hybrid DFT (HSE06) predicts that ZrNi2Si2 (I4/mmm) has a minimum optical phonon frequency ω_min at the Γ point (imaginary modes negative) of 173.6 cm⁻¹.